Compound & Symmetry & Functional & Result \\
\hline
CuO$_{14}$S$_{2}$ScTe$_{2}$Y & P1 & r2SCAN & mass per unit volume 4.578 g/cm3; average nearest-neighbor distance ⟨d$_{NN}$⟩ 1.723 angstrom; lattice parameter a 5.094 angstrom; cell length b 7.760 angstrom; c 7.995 angstrom; mean Y–neighbor distance (8 nearest neighbors) 2.369 angstrom \\
AsBi$_{3}$Sb$_{2}$Y$_{6}$ & C2 & r2SCAN & mass per unit volume 6.860 g/cm3; average nearest-neighbor distance ⟨d$_{NN}$⟩ 3.035 angstrom; lattice parameter a 7.603 angstrom; cell length b 13.15 angstrom; c 7.595 angstrom; angle between the a and c axes of the conventional cell 109.4 degrees \\
LaLu$_{4}$O$_{12}$Y$_{3}$ & Pm & PBEsol & mass per unit volume 7.944 g/cm3; average nearest-neighbor distance ⟨d$_{NN}$⟩ 2.195 angstrom; lattice parameter a 5.609 angstrom; cell length b 8.235 angstrom; c 5.872 angstrom; angle between the a and c axes of the conventional cell 90.00 degrees \\
SnGe3S6SeTe & R3m & PBEsol & mass per unit volume 4.782 g/cm3; average nearest-neighbor distance ⟨d$_{NN}$⟩ 2.480 angstrom; lattice parameter a 7.125 angstrom; c 17.43 angstrom; mean Sn–neighbor distance (6 nearest neighbors) 2.560 angstrom; mean Ge–neighbor distance (6 nearest neighbors) 2.512 angstrom \\